Computed values

Task: estimate the PBE0 result for a neutral P vacancy (next to 1 Ga and 3 In) in InGa2P3 (P3m1) (24-atom cell).
Answer: theoretical largest eigenvalue gap in the neighborhood of the Fermi level 0.728 eV and theoretical E<sub>gap</sub> (HOMO-LUMO) 0.000 eV

Q: What does LDA give for the (001) alpha-MoSi<sub>2</sub> surface (3.9 Å thin film) (remark: doubtful: it includes the strain energy of another functional's geometry)?
A: The surface energy σ is 2.70 J/m2.